Calculated properties

orthorhombic molybdenum tungsten telluride (MoW3Te8) (space group Imm2), biaxially strained by +2% in the (010) plane / rev-vdW-DF2 / computed smallest valence-to-conduction band gap at the same k-point 0.808 eV
monoclinic C14H24Sn2 (space group C2/m) / r2SCAN+rVV10 / computed smallest valence-to-conduction band gap at the same k-point 4.791 eV